Computed values

amorphous Si65Zn35 oxide | r2SCAN+rVV10 (remark: a learned potential made the glass) | mean Born charge of O: -1.69 e | mean Born charge of Si: 3.21 e | mean Born charge of Zn: 1.99 e
Hf$_{17.6}$Zr$_{13.2}$La$_3$O$_{66.2}$ glass | r2SCAN+rVV10 (remark: a learned potential made the glass) | harmonic phonon specific heat at 500 K: 0.385 J/(g K) | harmonic phonon specific heat at 600 K: 0.397 J/(g K)
Al$_{34.2}$B$_{8.5}$O$_{43.5}$N$_{13.7}$ glass | r2SCAN+rVV10 (remark: a learned potential made the glass) | longitudinal speed of sound: 8.07 km s⁻¹ | transverse speed of sound: 4.42 km s⁻¹
Ta$_{23.5}$Al$_7$O$_{69.4}$ glass | r2SCAN+rVV10 (remark: a learned potential made the glass) | harmonic phonon specific heat at 100 K: 0.137 J/(g K) | harmonic phonon specific heat at 150 K: 0.202 J/(g K) | harmonic phonon specific heat at 200 K: 0.253 J/(g K) | harmonic phonon specific heat at 250 K: 0.293 J/(g K) | harmonic phonon specific heat at 300 K: 0.323 J/(g K) | harmonic phonon specific heat at 400 K: 0.365 J/(g K)
In$_{14.1}$Al$_{8.5}$Si$_{7.4}$Sn$_{7.1}$O$_{62.9}$ glass | r2SCAN+rVV10 (remark: a learned potential made the glass) | mean Born charge of Al: 2.87 e | mean Born charge of In: 3.27 e | mean Born charge of O: -1.95 e | mean Born charge of Si: 3.27 e | mean Born charge of Sn: 3.91 e
Y$_{16.2}$Al$_{14.5}$Hf$_{11.9}$O$_{32.1}$N$_{25.2}$ glass | r2SCAN+rVV10 (remark: a learned potential made the glass; this method failed its lab check; its conductivities tend to be low) | k$_{AF}$ (T = 300 K): 0.798 W/(m K) | coefficient of thermal diffusivity at 300 K: 0.345 mm²/s
Si$_{30.3}$Sr$_{8.1}$O$_{47.4}$N$_{14.2}$ glass | r2SCAN (remark: a learned potential made the glass) | computed band gap (tail states included): 3.660 eV
antimony-tellurium-selenium glass (15 at.% Sb, 75 at.% Te and 10 at.% Se) | r2SCAN with HSE06's shift (remark: a learned potential made the glass) | RI at 1550 nm: 4.870
AlN glass, Ni at the Al position (NiAl) | HSE06 (remark: this method missed its lab check in oxides; a learned potential made the glass; only 2 of 6 sites gave a value) | std. dev. over sites, vertical level vs. VBM, +1 → 0: 0.20 eV
amorphous Sn70Al30 oxide | r2SCAN (remark: a learned potential made the glass) | static relative permittivity: 12.733
germanium-silicon-sulfur glass (10 at.% Ge, 5 at.% Si and 85 at.% S) | r2SCAN+rVV10 (remark: a learned potential made the glass) | ρ: 2.17 g/cm³
Si$_{26.3}$Ge$_{3.9}$P$_{2.6}$O$_{67.1}$ glass | r2SCAN+rVV10 (remark: a learned potential made the glass; the cells have voids; this method failed its lab check; its conductivities tend to be low) | thermal conductivity (Allen-Feldman, 100 K): 0.419 W/(m K) | thermal conductivity (Allen-Feldman, 150 K): 0.568 W/(m K) | thermal conductivity (Allen-Feldman, 200 K): 0.669 W/(m K) | thermal conductivity (Allen-Feldman, 250 K): 0.741 W/(m K) | thermal conductivity (Allen-Feldman, 400 K): 0.871 W/(m K) | thermal conductivity (Allen-Feldman, 500 K): 0.919 W/(m K)
Si$_{32.2}$Y$_{3.6}$O$_{53.3}$N$_{10.9}$ glass | a learned potential | ρ: 2.661 g/cm³ | total atom concentration: 71.933 atoms/nm³ | mean cationic coordination number: 4.201
La$_{24.8}$Al$_{15.8}$O$_{56.4}$N$_3$ glass | r2SCAN+rVV10 (remark: a learned potential made the glass; this method failed its lab check; its conductivities tend to be low) | thermal conductivity (Allen-Feldman, 600 K): 0.851 W/(m K)
ZTO glass (Zn:Sn = 64:36) | r2SCAN+rVV10 (remark: a learned potential made the glass) | harmonic phonon specific heat at 500 K: 0.503 J/(g K) | harmonic phonon specific heat at 600 K: 0.517 J/(g K)
amorphous Sb17Ge15Te68 | r2SCAN with HSE06's shift (remark: a learned potential made the glass) | RI at 1550 nm: 4.780
Hf$_{18.4}$Ta$_{8.9}$Al$_{5.6}$O$_{67.2}$ glass | r2SCAN+rVV10 (remark: a learned potential made the glass) | ρ: 8.240 g/cm³ | Young's modulus E: 137.895 GPa | mean cationic coordination number ⟨CN⟩: 5.974 | avg. bond length: 2.035 angstrom | E$_{form}$: -3.445 eV per atom
Al$_2$O$_3$ glass, Co at the Al position (CoAl), site average | HSE06 (remark: this method missed its lab check; a learned potential made the glass) | ε$_{vert}$(-2→-1) − E$_{VBM}$: 3.80 eV | energy separation from the vertical -2 → -1 level up to the conduction band edge: 1.67 eV
germanium-tellurium-selenium glass (7 at.% Ge, 38 at.% Te and 55 at.% Se) | r2SCAN+rVV10 (remark: a learned potential made the glass; this method failed its lab check; its conductivities tend to be low) | thermal conductivity (Allen-Feldman, 600 K): 0.133 W/(m K)
Hf$_2$Si$_2$N$_2$O$_5$ glass, Li interstitial defect ($\mathrm{Li_{i}}$), average over sites, Fermi level at the valence band maximum, chemical potential of Li set to bcc metal | r2SCAN (remark: the same calculation in HSE06 failed its lab check in oxides; a learned potential made the glass) | formation energy in charge state +1: -3.47 eV | formation energy in charge state 0: -0.58 eV
amorphous Hf79Ti12Zr9 oxide | r2SCAN (remark: a learned potential made the glass) | static relative permittivity: 23.508
Si$_{29}$K$_{8.7}$O$_{62.3}$ glass | r2SCAN+rVV10 (remark: a learned potential made the glass) | harmonic phonon specific heat at 500 K: 0.932 J/(g K) | harmonic phonon specific heat at 600 K: 0.987 J/(g K)
amorphous Ge39Sb23S38 | r2SCAN+rVV10 (remark: a learned potential made the glass; this method failed its lab check; its conductivities tend to be low) | thermal conductivity (Allen-Feldman, 100 K): 0.174 W/(m K) | thermal conductivity (Allen-Feldman, 150 K): 0.188 W/(m K) | thermal conductivity (Allen-Feldman, 200 K): 0.195 W/(m K) | thermal conductivity (Allen-Feldman, 250 K): 0.198 W/(m K) | thermal conductivity (Allen-Feldman, 400 K): 0.202 W/(m K) | thermal conductivity (Allen-Feldman, 500 K): 0.203 W/(m K)
Si$_{25}$Al$_{5.8}$Ge$_{3.4}$O$_{65.7}$ glass | r2SCAN+rVV10 (remark: a learned potential made the glass; the cells have voids) | harmonic phonon specific heat at 100 K: 0.257 J/(g K) | harmonic phonon specific heat at 150 K: 0.401 J/(g K) | harmonic phonon specific heat at 200 K: 0.521 J/(g K) | harmonic phonon specific heat at 250 K: 0.621 J/(g K) | harmonic phonon specific heat at 300 K: 0.705 J/(g K) | harmonic phonon specific heat at 400 K: 0.832 J/(g K)